Formula & Space group & System & Theory & Remark & Result \\
\hline
CsMgCuSe2 & Cmme & - & r2SCAN meta-GGA & - & static dielectric constant 8 \\
ZrSn2Te6 & P-31m & - & r2SCAN+rVV10 & doubtful: it relaxed to a cell whose proportions differ from the given one's by over 8% & elastic constant C33 30.55 GPa; elastic constant C44 3.34 GPa; Poisson's ratio (Hill average) 0.384 \\
ZnCo3N & Pm-3m & - & r2SCAN meta-GGA & doubtful: the cell and its end members may not have kept one structure & energy of mixing from Co4N and Zn4N in the Pm-3m structure -211.7 meV/atom \\
rhombohedral Al5P3NSb & #160 & - & SevenNet-0 (machine-learned potential) & - & elastic constant C44 24.06 GPa; Poisson's ratio (Hill average) 0.369; Vickers hardness (empirical estimate) 3.610 GPa; longitudinal speed of sound in a polycrystal 6.161 km/s; transverse speed of sound in a polycrystal 2.806 km/s; elastic Debye temperature 347.6 K \\
hexagonal LaSbAs & #187 & - & WC & doubtful & mean Fermi velocity 6.389 10⁵ m/s \\
trigonal Sn3S2Se4 & #156 & -0.5% uniaxial strain along [0001] & rVV10 & - & theoretical smallest direct gap 0.519 eV \\
cubic Ti4C3N & #221 & - & BEEF-vdW & - & Poisson's ratio (Hill average) 0.197; longitudinal speed of sound in a polycrystal 10.18 km/s; transverse speed of sound in a polycrystal 6.251 km/s; elastic Debye temperature 952.4 K \\
CsInCdBr6 & P312 & - & DFT (PBEsol) & - & elastic constant C33 14.80 GPa; elastic constant C44 5.13 GPa; Poisson's ratio (Hill average) 0.338; longitudinal speed of sound in a polycrystal 2.248 km/s; transverse speed of sound in a polycrystal 1.113 km/s; elastic Debye temperature 110.3 K \\
tetragonal SrZnGaN & #129 & - & HSE06 hybrid DFT & doubtful & density of states within about 0.2 eV of the Fermi level 0.212 states/eV per atom \\
tetragonal ordered ZnS0.8Te0.2 & #82 & - & Stillinger-Weber (force field) & - & shear modulus (Hill average) 29.89 GPa; Young's modulus (Hill average) 79.46 GPa; elastic constant C11 114.6 GPa; elastic constant C12 59.00 GPa; elastic constant C13 60.68 GPa; elastic constant C33 108.1 GPa \\
1T-platinum(IV) sulfide & #164 & +0.75% shear strain between [1-100] and [0001] & GFN1-xTB (tight binding) & - & energy relative to the unstrained cell -60.32 meV/atom; shear stress 1.209 GPa \\
antiperovskite Ti3InN & - & +4.5% uniaxial strain along [001], other dimensions held & DFT (PBEsol) & without LO-TO splitting & highest zone-center phonon 580 cm-1 \\